When the elementary step CH2CHCC* + * → CHCHCC* + H* on Ru(10-15) is calculated with rev-vdW-DF2 (remark: not checked against measurements), the reaction energy with each species adsorbed separately is 0.03 eV. We ran RPBE//rev-vdW-DF2 on the elementary step MoHO2I* + * → MoO2I* + H* on Mo(110) (remark: this method puts whole depositions too far uphill; a bond is so stretched that an adsorbate may be little more than its pieces) and found that its reaction energy with each species adsorbed separately is -0.26 eV.